Crystal & Space group & Case & Method & Remark & Result \\
\hline
ScNbO4 (scandium niobate) & C2/m & - & r2SCAN & without LO-TO splitting & highest Γ-point phonon frequency 865 1/cm \\
Hf3S3SeTe2 & P31m & shear strain of +2.25% between the [11-20] and [0001] directions & r2SCAN+SOC & - & theoretical minimum direct energy gap 0.985 eV \\
VClBr3 & Pmn21 & under 4 GPa pressure & r2SCAN+D3(BJ) & - & first-shell V bond distance (max.) 2.263 Å; volume change -20.55 % \\
CaY2O4 & Fd-3m & - & r2SCAN+D3(BJ) & - & mean high-frequency relative permittivity 3.479; long-wavelength index of refraction (isotropic average) 1.865; extraordinary minus ordinary refractive index 0.000 \\